Compound	Symmetry	System	Method	Remark	Result
La4Ir	I41/amd	-	PBEsol	-	bulk modulus B 38 GPa
Cu2MgIn2S5	Cm	neutral S vacancy	r²SCAN+rVV10	-	change in net magnetic moment per vacancy 0.00 μB
YSi2	Cmcm	(001) surface	r²SCAN	-	γ_surf 0.83 J/m^2
Er(OH)Se	P21/m	-	G0W0 from r²SCAN	4f levels left out	computed difference between the direct and fundamental G0W0 band gaps without excitonic effects 0.71 eV
Ba3Nb4O12	P4/mmm, no. 123	-	HSE06	-	total magnetic moment per atom 0.00 μ_B/atom
MgSnAsP	I2_12_12_1, no. 24	-	r²SCAN	-	enthalpy of formation -0.41 eV atom⁻¹
MnCoAl (105)	I4mm, no. 107	-	r²SCAN	-	γ_surf 2.02 J/m^2
hafnium monochloride (HfCl)	R-3m, no. 166	-	r²SCAN	-	computed Eg 0.00 eV
Na3U4O12	Im-3	-	r²SCAN	-	density 7.15 g cm⁻³; signed distance to the hull of all other phases (positive above) 15 meV atom⁻¹; atomization energy per atom 6.28 eV atom⁻¹; density of states at the Fermi energy 0.89 per eV per atom
ScNbN2	R-3m, no. 166	-	r²SCAN	-	density 6.32 g cm⁻³; signed distance to the hull of all other phases (positive above) 139 meV atom⁻¹; atomization energy per atom 6.74 eV atom⁻¹; density of states at the Fermi energy 0.36 per eV per atom
TaV15Si8O56	R3, no. 146	-	HSE06	-	computed SOC-corrected band gap 3.92 eV
K4SnSe4	Pnma, no. 62	-	r²SCAN+rVV10	-	computed Eg 2.15 eV
Ba2CeO4	Pbam	-	r²SCAN	-	shear modulus 38 GPa; Young modulus 100 GPa
K2MgCl4	I4/mmm, no. 139	-	r²SCAN+rVV10	no self-trapped carrier was found	EST (electron) 0.00 eV
Sc3Mg2Os	Cmmm, no. 65	-	r²SCAN	-	total magnetic moment per atom 0.00 μ_B/atom
HfTi2N3	Immm, no. 71	-	r²SCAN	-	density 8.51 g cm⁻³; signed distance to the hull of all other phases (positive above) 32 meV atom⁻¹; atomization energy per atom 6.92 eV atom⁻¹; density of states at the Fermi energy 0.40 per eV per atom
Ca2Ge3O8	C2/m, no. 12	-	r²SCAN+rVV10	-	enthalpy of formation -2.43 eV atom⁻¹
Pb7AlTi8O24	Cm, no. 8	-	B3LYP	-	atomic volume 14.6 Å3/atom
TiNb2AlC2 (10-10)	P6_3/mmc, no. 194	-	r²SCAN	-	work function φ 4.13 eV
Fe4Ni5	I4/mmm	-	r²SCAN	-	elongation of the Wulff shape 1.002; Wulff shape flatness 1; fraction of the Wulff shape covered by the predominant {hkl} family 51 %; area-weighted mean surface energy from the Wulff construction 2.33 J/m^2; formation energy of a 5 nm nanoparticle 0.125 eV atom⁻¹; equilibrium morphology sphericity 0.95
Bi4Te5S	R-3m, no. 166	-	r²SCAN+rVV10	-	total magnetic moment per atom 0.00 μ_B/atom
ZnZr8N4	I4/m, no. 87	B_i	PBEsol	-	binding energy Eb of one inserted B atom 0.40 eV; relaxation volume Ω_rel of an interstitial boron atom 5.4 Å^3; change in total magnetic moment of the cell on adding one B atom 0.00 μB
CaPtGa3	I4mm, no. 107	-	r²SCAN+rVV10	-	enthalpy of formation -0.71 eV atom⁻¹
realgar (As4S4)	P21/c	(021) surface	r²SCAN+rVV10	-	γ_surf 0.16 J/m^2